{"compound": "wurtzite GaN", "space_group": "P63mc", "system": "Al on Ga's site next to interstitial N, charge +2, C1 symmetry, atom: the defect's Al, with 4 N as neighbours", "method": "r2SCAN", "Einstein frequency along the stiffest axis (all other atoms fixed) [cm^-1]": 524, "Einstein-oscillator wavenumber ν̃_E for one atom vibrating along its second-stiffest axis in an otherwise rigid lattice [cm^-1]": 497, "single-atom vibrational frequency in the softest direction with all other atoms frozen [cm^-1]": 377}